Simulation summary

At the DFT-HSE06 level, vanadium at the zirconium position in baddeleyite (ZrO2) (charge -1, spin 1, about C1 symmetry, nucleus: O with 2 Zr at 2.03 to 2.11 Å and 1 V at 2.05 Å, 2.05 Å from the atom with the most spin) shows a ¹⁷O A-tensor eigenvalue of smallest magnitude of 1.03 MHz, an oxygen-17 hyperfine interaction tensor eigenvalue with the middle absolute value of 3.53 MHz, a ¹⁷O A-tensor eigenvalue of largest magnitude of 6.15 MHz and a core contribution to the ¹⁷O Fermi contact term of 0.41 MHz. According to DFT-HSE06, a Si_{Hf}-S_{O} pair in monoclinic HfO2 in P21/c, No. 14 (charge -1, spin 1/2, on the O site with 4 Hf at a mean 2.20 Å, about C1 symmetry, nucleus: O with 1 Si at 1.66 Å and 2 Hf at 2.10 to 2.19 Å, 1.66 Å from the atom with the most spin) (remark: this charge is never the stable one) has a ¹⁷O A-tensor eigenvalue of smallest magnitude of -45.3 MHz, an oxygen-17 hyperfine interaction tensor eigenvalue with the middle absolute value of -45.8 MHz, a ¹⁷O A-tensor eigenvalue of largest magnitude of -58.9 MHz and a core contribution to the ¹⁷O Fermi contact term of 2.46 MHz. At the DFT-HSE06 level, a Fe_{Ga}-C_{O} pair in beta-Ga2O3 in C2/m, No. 12 (charge +1, spin 2, on the Ga site with 6 O at a mean 2.00 Å and the O site with 3 Ga at a mean 1.87 Å, about Cs symmetry, nucleus: O with 3 Ga at 1.87 to 2.09 Å and 1 Fe at 2.01 Å, 2.01 Å from the atom with the most spin) (remark: may be spin-contaminated) shows a ¹⁷O A-tensor eigenvalue of smallest magnitude of -8.11 MHz, an oxygen-17 hyperfine interaction tensor eigenvalue with the middle absolute value of -8.74 MHz, a ¹⁷O A-tensor eigenvalue of largest magnitude of -19.2 MHz and a core contribution to the ¹⁷O Fermi contact term of 3.03 MHz. According to DFT-HSE06, a Li_{i}-Al_{Si} pair in α-quartz SiO2 in P3221, No. 154 (charge +1, spin 1/2, about C1 symmetry, nucleus: O with 2 Si at 1.59 to 1.64 Å, 2.58 Å from the atom with the most spin) (remark: HSE06, which gave the structure, may spread the hole too far) has a ¹⁷O A-tensor eigenvalue of smallest magnitude of 6.14 MHz, an oxygen-17 hyperfine interaction tensor eigenvalue with the middle absolute value of 6.41 MHz, a ¹⁷O A-tensor eigenvalue of largest magnitude of -18.1 MHz and a core contribution to the ¹⁷O Fermi contact term of 6.57 MHz. At the DFT-HSE06 level, Al on Si's site next to P on Si's site in HfSiO4 in I41/amd (charge +1, spin 1/2, about Cs symmetry, nucleus: O with 1 Si at 1.63 Å and 2 Hf at 2.12 to 2.27 Å, 2.81 Å from the atom with the most spin, mean of 2 alike) shows a ¹⁷O A-tensor eigenvalue of smallest magnitude of 0.48 MHz, an oxygen-17 hyperfine interaction tensor eigenvalue with the middle absolute value of 0.59 MHz, a ¹⁷O A-tensor eigenvalue of largest magnitude of -8.96 MHz and a core contribution to the ¹⁷O Fermi contact term of 2.38 MHz. According to DFT-HSE06, a Sc_{Hf}-Al_{Zr} pair in HfZrO4 in Pc, No. 7 (polar orthorhombic phase, Hf and Zr in alternate (001) planes, charge -1, spin 1/2, about C1 symmetry, nucleus: O with 1 Al at 1.94 Å, 1 Sc at 2.41 Å and 1 Zr at 2.41 Å, with the most spin) (remark: this charge is never the stable one) has a ¹⁷O A-tensor eigenvalue of smallest magnitude of 76.2 MHz, an oxygen-17 hyperfine interaction tensor eigenvalue with the middle absolute value of 76.9 MHz, a ¹⁷O A-tensor eigenvalue of largest magnitude of -306 MHz and a core contribution to the ¹⁷O Fermi contact term of 109 MHz. At the DFT-HSE06 level, a Sc_{Mg}-Sc_{Mg} pair in MgO in Fm-3m, No. 225 (charge 0, spin 1, about D2h symmetry, nucleus: O with 4 Mg at 2.00 to 2.15 Å and 2 Sc at 2.17 Å, 2.17 Å from the atom with the most spin, mean of 2 alike) shows a ¹⁷O A-tensor eigenvalue of smallest magnitude of 1.68 MHz, an oxygen-17 hyperfine interaction tensor eigenvalue with the middle absolute value of -2.24 MHz, a ¹⁷O A-tensor eigenvalue of largest magnitude of 5.90 MHz and a core contribution to the ¹⁷O Fermi contact term of 1.29 MHz. According to DFT-HSE06, a Zn_{Al}-Ga_{Al} pair in sapphire (Al2O3) (charge +1, spin 1, about C1 symmetry, nucleus: O with 3 Al at 1.89 to 2.03 Å and 1 Zn at 2.23 Å, with the most spin) (remark: HSE06, which gave the structure, may spread the hole too far) has a ¹⁷O A-tensor eigenvalue of smallest magnitude of 29.4 MHz, an oxygen-17 hyperfine interaction tensor eigenvalue with the middle absolute value of 29.6 MHz, a ¹⁷O A-tensor eigenvalue of largest magnitude of -116 MHz and a core contribution to the ¹⁷O Fermi contact term of 41.0 MHz. According to DFT-HSE06, Hf on Ge's site next to N on O's site in alpha-quartz GeO2 in P3121 (charge +1, spin 1, about C1 symmetry, nucleus: O with 1 Ge at 1.73 Å and 1 Hf at 1.90 Å, 2.88 Å from the atom with the most spin) has a ¹⁷O A-tensor eigenvalue of smallest magnitude of 0.03 MHz, an oxygen-17 hyperfine interaction tensor eigenvalue with the middle absolute value of 0.54 MHz, a ¹⁷O A-tensor eigenvalue of largest magnitude of -3.85 MHz and a core contribution to the ¹⁷O Fermi contact term of 1.10 MHz. According to DFT-HSE06, the Zn_{Sn} defect in tetragonal rutile SnO2 (charge 0, spin 1, about C2v symmetry, nucleus: O with 2 Sn at 2.03 Å and 1 Zn at 2.08 Å, 2.92 Å from the atom with the most spin, mean of 2 alike) (remark: a lower, rearranged state exists) has a ¹⁷O A-tensor eigenvalue of smallest magnitude of 0.52 MHz, an oxygen-17 hyperfine interaction tensor eigenvalue with the middle absolute value of -1.28 MHz, a ¹⁷O A-tensor eigenvalue of largest magnitude of -6.18 MHz and a core contribution to the ¹⁷O Fermi contact term of 2.12 MHz. At the DFT-HSE06 level, a V_{O}-Hf_{La} pair in hexagonal La2O3 in P-3m1, No. 164 (charge -2, spin 3/2, on the O site with 4 La at a mean 2.39 Å, about C3v symmetry, nucleus: O with 4 La at 2.35 to 2.48 Å, 5.89 Å from the atom with the most spin) (remark: the ground state is unsure) shows a ¹⁷O A-tensor eigenvalue of smallest magnitude of -2.01 MHz, an oxygen-17 hyperfine interaction tensor eigenvalue with the middle absolute value of -2.01 MHz, a ¹⁷O A-tensor eigenvalue of largest magnitude of -2.71 MHz and a core contribution to the ¹⁷O Fermi contact term of 0.14 MHz. At the DFT-HSE06 level, Na on Zn's site next to S on O's site in wurtzite ZnO in P63mc (charge 0, spin 1/2, about C3v symmetry, nucleus: O with 4 Zn at 1.96 to 1.98 Å, 3.21 Å from the atom with the most spin, mean of 3 alike) (remark: this charge is never the stable one) shows a ¹⁷O A-tensor eigenvalue of smallest magnitude of -0.04 MHz, an oxygen-17 hyperfine interaction tensor eigenvalue with the middle absolute value of -0.06 MHz, a ¹⁷O A-tensor eigenvalue of largest magnitude of -25.8 MHz and a core contribution to the ¹⁷O Fermi contact term of 7.36 MHz. At the DFT-HSE06 level, Ir on Ti's site in rutile TiO2 in P42/mnm (charge 0, spin 1/2, about C2h symmetry, nucleus: O with 2 Ti at 1.91 to 1.95 Å and 1 Ir at 2.02 Å, 2.02 Å from the atom with the most spin, mean of 2 alike) shows a ¹⁷O A-tensor eigenvalue of smallest magnitude of 0.29 MHz, an oxygen-17 hyperfine interaction tensor eigenvalue with the middle absolute value of 1.30 MHz, a ¹⁷O A-tensor eigenvalue of largest magnitude of -3.45 MHz and a core contribution to the ¹⁷O Fermi contact term of 0.32 MHz. According to DFT-HSE06, the Si_{Y} defect in bixbyite Y2O3 (charge +2, spin 1/2, on the Y site with 6 O at a mean 2.28 Å, about C1 symmetry, nucleus: O with 3 Y at 2.23 to 2.34 Å, with the most spin) has a ¹⁷O A-tensor eigenvalue of smallest magnitude of 78.5 MHz, an oxygen-17 hyperfine interaction tensor eigenvalue with the middle absolute value of 80.0 MHz, a ¹⁷O A-tensor eigenvalue of largest magnitude of -289 MHz and a core contribution to the ¹⁷O Fermi contact term of 105 MHz. At the DFT-HSE06 level, the C_{O} defect in bixbyite In2O3 in Ia-3, No. 206 (charge +3, spin 1/2, about C1 symmetry, nucleus: O with 4 In at 2.16 to 2.24 Å, 3.35 Å from the atom with the most spin) (remark: this charge is never the stable one) shows a ¹⁷O A-tensor eigenvalue of smallest magnitude of -44.5 MHz, an oxygen-17 hyperfine interaction tensor eigenvalue with the middle absolute value of -45.0 MHz, a ¹⁷O A-tensor eigenvalue of largest magnitude of -69.0 MHz and a core contribution to the ¹⁷O Fermi contact term of 5.75 MHz.